1. PbTiO3 (Amm2), -0.75% biaxial strain in the (001) plane: SevenNet-l3i5 (machine-learned potential) strain energy Es 1.276 meV atom⁻¹, half-trace of the in-plane stress tensor (compression negative) -2.097 GPa
2. orthorhombic ordered Hf0.5Zr0.5O2 (Cmmm, #65), +3% uniaxial strain along [001], other dimensions held: PBE εs 46; vs observed: Hf0.5Zr0.5O2 (alloy, mixed orthorhombic/tetragonal): static permittivity 36 (298 K, 10 nm ALD film, oxygen-rich (10 s ozone dose), 1 kHz, zero bias, small-signal capacitance)
3. tetragonal Ba3O2Te (I4/mmm, #139): HSE06@PBE calculated direct band gap 2.113 eV
4. tetragonal Cu2CN2 (I4/mmm, #139), -0.75% biaxial strain in the (100) plane: vdW-DF-cx (remark: without LO-TO splitting) ω_max(Γ) 1948 cm⁻¹